[rev-vdW-DF2] CHCOH adsorbed on Rh(111): change in zero-point vibrational energy (ZPVE) upon adsorption = 0.08 eV, adsorbate net charge from Bader charge analysis = -0.21 e, ΔWF on adsorption, 1.01 nm² per adsorbate = -0.24 eV, highest unscaled harmonic adsorbate frequency ω_max = 3544 1/cm
[rev-vdW-DF2] cyclo[CH2CH2CH2CH2CH2CH2CH2CH2] adsorbed on Ru(0001): change in zero-point vibrational energy (ZPVE) upon adsorption = -0.08 eV, adsorbate net charge from Bader charge analysis = 0.03 e, ΔWF on adsorption, 1.02 nm² per adsorbate = -1.05 eV, highest unscaled harmonic adsorbate frequency ω_max = 2957 1/cm
[rev-vdW-DF2] C6H6 adsorbate on Mo(321): change in zero-point vibrational energy (ZPVE) upon adsorption = -0.11 eV, adsorbate net charge from Bader charge analysis = -1.07 e, ΔWF on adsorption, 1.11 nm² per adsorbate = -0.51 eV, highest unscaled harmonic adsorbate frequency ω_max = 3071 1/cm
[rev-vdW-DF2] NiCl2 adsorbed on Al/Ni-terminated NiAl(110): change in zero-point vibrational energy (ZPVE) upon adsorption = 0.02 eV, adsorbate net charge from Bader charge analysis = -1.13 e, ΔWF on adsorption, 0.94 nm² per adsorbate = 0.21 eV, highest unscaled harmonic adsorbate frequency ω_max = 349 1/cm
[rev-vdW-DF2] SiCl2I2 adsorbed on Mo/Si-terminated tetragonal MoSi2(110): change in zero-point vibrational energy (ZPVE) upon adsorption = -0.01 eV, adsorbate net charge from Bader charge analysis = -0.71 e, ΔWF on adsorption, 1.25 nm² per adsorbate = 0.55 eV, highest unscaled harmonic adsorbate frequency ω_max = 468 1/cm
[rev-vdW-DF2] CH3NCH2 adsorbed on the (110) facet of Al3Ti with Al as the terminating layer: change in zero-point vibrational energy (ZPVE) upon adsorption = 0.04 eV, ΔWF on adsorption, 1.4 nm² per adsorbate = -0.15 eV, highest unscaled harmonic adsorbate frequency ω_max = 2964 1/cm
[rev-vdW-DF2] I* on Al/Rh-terminated RhAl(110): change in zero-point vibrational energy (ZPVE) upon adsorption = 0.01 eV, adsorbate net charge from Bader charge analysis = -0.30 e, ΔWF on adsorption, 1.01 nm² per adsorbate = -0.10 eV, highest unscaled harmonic adsorbate frequency ω_max = 114 1/cm
[rev-vdW-DF2] Si(CH3)3(OC(CH3)(CHC(CH3)(O)))/Co(0001) adsorption system: change in zero-point vibrational energy (ZPVE) upon adsorption = -0.03 eV, adsorbate net charge from Bader charge analysis = -0.77 e, ΔWF on adsorption, 1.33 nm² per adsorbate = -1.21 eV, highest unscaled harmonic adsorbate frequency ω_max = 3032 1/cm
[rev-vdW-DF2] CH3CH2CH3 bound to the Si-terminated (210) face of HfSi (unit cell with b < c < a): change in zero-point vibrational energy (ZPVE) upon adsorption = 0.01 eV, adsorbate net charge from Bader charge analysis = -0.06 e, ΔWF on adsorption, 1.07 nm² per adsorbate = -0.42 eV, highest unscaled harmonic adsorbate frequency ω_max = 3011 1/cm
[rev-vdW-DF2] CH3C(CH2)NCCH2 adsorbed on the (111) facet of NiSi2 with Si as the terminating layer: change in zero-point vibrational energy (ZPVE) upon adsorption = 0.06 eV, adsorbate net charge from Bader charge analysis = -1.77 e, ΔWF on adsorption, 1.15 nm² per adsorbate = -0.52 eV, highest unscaled harmonic adsorbate frequency ω_max = 3050 1/cm
[rev-vdW-DF2] CH3NCH2 adsorbed on Ni(111): change in zero-point vibrational energy (ZPVE) upon adsorption = 0.02 eV, adsorbate net charge from Bader charge analysis = -0.40 e, ΔWF on adsorption, 0.85 nm² per adsorbate = -0.73 eV, highest unscaled harmonic adsorbate frequency ω_max = 2975 1/cm
[rev-vdW-DF2] CO adsorbed on the (100) facet of RuAl with Al as the terminating layer: change in zero-point vibrational energy (ZPVE) upon adsorption = 0.05 eV, adsorbate net charge from Bader charge analysis = -0.51 e, ΔWF on adsorption, 1.07 nm² per adsorbate = 0.24 eV, highest unscaled harmonic adsorbate frequency ω_max = 1943 1/cm